Simulation summary

When CdZn3Se4 [I-42m] is calculated with PBEsol, the second-order elastic constant C33 is 81.14 GPa, the second-order elastic constant C44 is 34.03 GPa, the polycrystalline Poisson's ratio ν (Hill average) is 0.326, the isotropic aggregate V_P is 4.162 km/s, the polycrystalline shear wave velocity is 2.117 km/s and the Debye temperature Θ_D from the average sound velocity is 245.7 K. When Ir5Ag [P4/mmm] (at the lattice parameters of Ir5Cu) is calculated with PBEsol, the second-order elastic constant C33 is 588.2 GPa, the second-order elastic constant C44 is 243.0 GPa, the polycrystalline Poisson's ratio ν (Hill average) is 0.288, the isotropic aggregate V_P is 5.649 km/s, the polycrystalline shear wave velocity is 3.082 km/s and the Debye temperature Θ_D from the average sound velocity is 427.7 K. When Hg2ZnSb2 [P3m1] is calculated with PBEsol, the second-order elastic constant C33 is 78.51 GPa, the second-order elastic constant C44 is 16.13 GPa, the polycrystalline Poisson's ratio ν (Hill average) is 0.401, the isotropic aggregate V_P is 2.704 km/s, the polycrystalline shear wave velocity is 1.098 km/s and the Debye temperature Θ_D from the average sound velocity is 126.4 K. We ran BEEF-vdW on Mg2ScPd3 [P4/mmm] and found that its second-order elastic constant C33 is 103.4 GPa, its second-order elastic constant C44 is 43.46 GPa and its polycrystalline Poisson's ratio ν (Hill average) is 0.371. In the lab, Ni3Al (Pm-3m) shows a Poisson's ratio of 0.305 (polycrystal, 298 K) and a Debye temperature of 360 K (X-ray diffraction). We ran PBEsol on Ni3Al [I4/mmm] and found that its second-order elastic constant C33 is 232.6 GPa, its second-order elastic constant C44 is 137.8 GPa, its polycrystalline Poisson's ratio ν (Hill average) is 0.331, its isotropic aggregate V_P is 6.297 km/s, its polycrystalline shear wave velocity is 3.166 km/s and its Debye temperature Θ_D from the average sound velocity is 476.1 K. We ran HSE06 on Pt10AlGaAs2 [I4/mmm] and found that its second-order elastic constant C33 is 306.2 GPa, its second-order elastic constant C44 is 85.49 GPa, its polycrystalline Poisson's ratio ν (Hill average) is 0.345, its isotropic aggregate V_P is 4.435 km/s, its polycrystalline shear wave velocity is 2.159 km/s and its Debye temperature Θ_D from the average sound velocity is 289.4 K. When Li2MgGeTe4 [I-4] is calculated with WC, the second-order elastic constant C33 is 32.93 GPa, the second-order elastic constant C44 is 11.37 GPa, the polycrystalline Poisson's ratio ν (Hill average) is 0.358, the isotropic aggregate V_P is 3.046 km/s, the polycrystalline shear wave velocity is 1.433 km/s and the Debye temperature Θ_D from the average sound velocity is 152.2 K. When chalcopyrite CuAlS2 [I-42d] is calculated with PBEsol, the second-order elastic constant C33 is 122.6 GPa, the second-order elastic constant C44 is 48.76 GPa, the polycrystalline Poisson's ratio ν (Hill average) is 0.327, the isotropic aggregate V_P is 6.246 km/s, the polycrystalline shear wave velocity is 3.167 km/s and the Debye temperature Θ_D from the average sound velocity is 401.9 K. When C4Cl3CoO4Ge [R3] (at the lattice parameters of C4Cl3CoO4Si) is calculated with HSE06+D3(BJ), the second-order elastic constant C33 is 24.68 GPa, the second-order elastic constant C44 is 4.71 GPa and the polycrystalline Poisson's ratio ν (Hill average) is 0.313. When GaB2NP2 [P3m1] (at the lattice parameters of GaB2NAs2) is calculated with HSE06, the second-order elastic constant C33 is 302.4 GPa, the second-order elastic constant C44 is 104.9 GPa, the polycrystalline Poisson's ratio ν (Hill average) is 0.094, the isotropic aggregate V_P is 8.715 km/s, the polycrystalline shear wave velocity is 5.834 km/s and the Debye temperature Θ_D from the average sound velocity is 806.6 K. When HfPd2O6 [P-31m] is calculated with r2SCAN, the second-order elastic constant C33 is 249.8 GPa, the second-order elastic constant C44 is 145.3 GPa, the polycrystalline Poisson's ratio ν (Hill average) is 0.307, the isotropic aggregate V_P is 6.689 km/s, the polycrystalline shear wave velocity is 3.532 km/s and the Debye temperature Θ_D from the average sound velocity is 526.5 K. When δ-Pd2Al3 [P-3m1] is calculated with HSE06, the second-order elastic constant C33 is 279.8 GPa, the second-order elastic constant C44 is 71.14 GPa, the polycrystalline Poisson's ratio ν (Hill average) is 0.272, the isotropic aggregate V_P is 6.231 km/s, the polycrystalline shear wave velocity is 3.486 km/s and the Debye temperature Θ_D from the average sound velocity is 459.6 K. We ran LDA on Mg2Sc2Cu [I4/mmm] and found that its second-order elastic constant C33 is 58.58 GPa, its second-order elastic constant C44 is 56.02 GPa, its polycrystalline Poisson's ratio ν (Hill average) is 0.295, its isotropic aggregate V_P is 5.323 km/s, its polycrystalline shear wave velocity is 2.871 km/s and its Debye temperature Θ_D from the average sound velocity is 356.1 K. When Ni5PbGe [P4/mmm] (at the lattice parameters of Pt5PbGe) is calculated with HSE06, the second-order elastic constant C33 is 46.80 GPa, the second-order elastic constant C44 is 22.96 GPa, the polycrystalline Poisson's ratio ν (Hill average) is 0.166, the isotropic aggregate V_P is 2.710 km/s, the polycrystalline shear wave velocity is 1.715 km/s and the Debye temperature Θ_D from the average sound velocity is 219.7 K. When AgZrPd2 [P6_3/mmc] is calculated with PBEsol, the second-order elastic constant C33 is 242.6 GPa, the second-order elastic constant C44 is 28.06 GPa, the polycrystalline Poisson's ratio ν (Hill average) is 0.388, the isotropic aggregate V_P is 4.609 km/s, the polycrystalline shear wave velocity is 1.975 km/s and the Debye temperature Θ_D from the average sound velocity is 256.1 K. When MgHf2B6 [P6/mmm] is calculated with r2SCAN, the second-order elastic constant C33 is 444.2 GPa, the second-order elastic constant C44 is 197.5 GPa, the polycrystalline Poisson's ratio ν (Hill average) is 0.137, the isotropic aggregate V_P is 7.787 km/s, the polycrystalline shear wave velocity is 5.050 km/s and the Debye temperature Θ_D from the average sound velocity is 771.8 K.